DFT results

crystal, space group, system, theory, result
Ta3Ti2V2C7, R-3m, "Ge substituting for C (next to 3 Ta and 3 Ti), 4.76% Ge", r²SCAN+D3(BJ), DOS near E_F (about ±0.4 eV) 0.344 states/eV per atom
AgCu2Fr3Sb2, "C2/m, monoclinic", -, HSE06, average distance between Ag and its 2 nearest neighbours 2.709 Å; average distance between Cu and its 2 nearest neighbours 2.527 Å
OSc4, "Pm-3m, cubic", "substitutional hafnium on the scandium site (Hf_Sc) (12-fold site), 1 in every 32 substituted", PBEsol, ΔE_sub 0.00 eV
CdPbP2, I-42d, -, r²SCAN, volume per atom 27.1 A^3/atom